1. trigonal SrInP (P3m1): WC calculated min. direct gap 0.683 eV
2. rhombohedral In$_2$SiS (R$\bar{3}$m): DFT (PBEsol) atomic volume 21.3 Å^3/atom
3. cubic LaYAgZn (F$\bar{4}$3m): DFT (r2SCAN) (remark: without LO-TO splitting) top zone-centre optical mode 127 1/cm
4. SrH2PbO2BrCl (Cm), +3% uniaxial strain along [100], other dimensions held: DFT (PBEsol) energy difference ΔE with respect to the unstrained lattice 2.350 meV/atom, longitudinal stress in uniaxial tension (+) or compression (−) 1.305 GPa
5. AgAlGeSeS3 (P1): hybrid DFT (HSE06) E$_{form}$ -0.64 eV atom⁻¹
6. tetragonal GeBiO$_2$I (I4mm): DFT (r2SCAN) m$_e$* 0.31 mₑ
7. SmNi₂P₂ (Fmmm, No. 69): hybrid DFT (HSE06) atomic volume 14.2 Å^3/atom
8. Pb2SeBr2 (R-3m): r²SCAN+rVV10 lowest optical-branch frequency at the BZ center (negative for an imaginary mode) 39.98 1/cm